DFT results

1. the 180° domain wall on (100) in polar orthorhombic (Pca21) ZrO2, with the tetragonal pattern kept and the polar layers in register, strained across the polar axis by 0% along a and +1.5% along b: r²SCAN+rVV10 (remark: not checked against measurements) domain wall formation energy per unit area 184.8 mJ/m², energy barrier for collective wall migration by one step (O remains in its cation tetrahedron) 67.5 mJ/m², E<sub>crit</sub> for rigid DW motion (0 K, O remaining in its cation tetrahedron) 7.3 MV/cm, difference in polarization between the two sides of the wall, O staying in its cation tetrahedron 102.3 μC cm⁻², domain-wall expansion (wall-normal) 3 pm